MgHg7S2Te6 (Pm) by r²SCAN (remark: doubtful: the cell and its end members may not have kept one structure) => alloy formation enthalpy from the R3m parent compounds Mg4STe3 and Hg4STe3 -26.69 meV/atom